hybrid DFT (HSE06) predicts that intermetallic YScAg₄ (space group C2/m) (+1.5% biaxial strain in the (010) plane, other dimensions held) has a mean density of states in a window of roughly ±0.2 eV centred on E_F of 0.349 states/eV per atom, an E_strain of 4.987 meV per atom and a direction-averaged in-plane stress σ_ip (positive for tension) of 2.529 GPa.

DFT (r2SCAN) gives CaMg2La (space group Fm-3m) a mean density of states in a window of roughly ±0.2 eV centred on E_F of 0.861 states/eV per atom, an average Fermi velocity of 3.847 10⁵ m/s, a Drude plasma energy ħω_p averaged over directions of 3.736 eV and a mean ρ_0 × λ over crystal directions of 13.93 10⁻¹⁶ Ω m².